Computed values

Compound & Space group & Functional & Calculated band gap [eV] \\
\hline
Ag3VO4 & C2/c & DD-r²SCANH with spin-orbit coupling & 2.3 \\
ordered Hg$_{0.5}$Zn$_{0.5}$SnAs$_{2}$ & I$\bar{4}$ & HSE06+D3 & 0.3 \\
AgSbSiO5 & Pnna & r²SCAN0 & 4.8 \\
S$_{2}$SeZn$_{3}$ & Imm2 & HSE06 & 2.9 \\